Computed values

1. DyCuOSe in P4/nmm: r²SCAN centroid of the Dy-projected phonon DOS 131 cm⁻¹, centroid of the Cu-projected phonon DOS 93 cm⁻¹, centroid of the O-projected phonon DOS 447 cm⁻¹, centroid of the Se-projected phonon DOS 141 cm⁻¹
2. CdIn₄P₄S in R3m, conduction-band electrons: r2SCAN with spin–orbit coupling maximum S²σ/τ at 300 K 1.2 ×10¹⁰ W/(m K² s), maximum S²σ/τ at 600 K 3.2 ×10¹⁰ W/(m K² s), maximum S²σ/τ at 900 K 5.7 ×10¹⁰ W/(m K² s)
3. Cu₂O₃ in Fdd2: r²SCAN (remark: signs depend on the cell's orientation) piezoelectric coefficient e15 0.18 C m⁻², piezoelectric coefficient e24 0.11 C m⁻², piezoelectric coefficient e31 0.37 C m⁻², piezoelectric coefficient e32 0.36 C m⁻², piezoelectric coefficient e33 0.06 C m⁻²
4. Hf₇TiO₁₆ in P1̄: r²SCAN vibrational frequency with the highest IR intensity 302 cm⁻¹, band strength A of the most intense IR absorption 3571 km/mol, total integrated IR intensity 26748 km/mol, largest ωLO among the polar modes 809 cm⁻¹
5. ScSeS in C2/m, conduction-band electrons: r2SCAN with spin–orbit coupling (remark: The undoped crystal's own electrons and holes change the coefficient by 10 μV/K or more up to 10¹⁹ per cm³ at 600 K and up to 10²⁰ at 900 K, and the second set's often at heavier doping and lower temperature too. Those values hang on the gap, and on giving electrons and holes the same relaxation time. r2SCAN usually makes a gap too narrow. HSE06 gives these bands a gap of 0.89 eV) 900 K Seebeck coefficient when doped to 1e+18 carriers per cubic centimeter -9 μV K⁻¹, 900 K Seebeck coefficient when doped to 1e+19 carriers per cubic centimeter -82 μV K⁻¹, 900 K Seebeck coefficient when doped to 1e+20 carriers per cubic centimeter -224 μV K⁻¹, 900 K Seebeck coefficient when doped to 1e+21 carriers per cubic centimeter -91 μV K⁻¹
6. La2SeSF2 in P4mm: r²SCAN largest ωLO among the polar modes 387 cm⁻¹
7. corundum-type Ga₂O₃, conduction-band electrons: r2SCAN with spin–orbit coupling 900 K Seebeck coefficient when doped to 1e+18 carriers per cubic centimeter -461 μV K⁻¹, 900 K Seebeck coefficient when doped to 1e+19 carriers per cubic centimeter -267 μV K⁻¹, 900 K Seebeck coefficient when doped to 1e+20 carriers per cubic centimeter -103 μV K⁻¹
8. Ru₂ZrSi in Fm3̄m, temperature: 600 K: r²SCAN frequency ω at which the normalized cumulative κL of 100 nm grains reaches 50% 157 cm⁻¹, frequency ω at which the normalized cumulative κL of 100 nm grains reaches 90% 233 cm⁻¹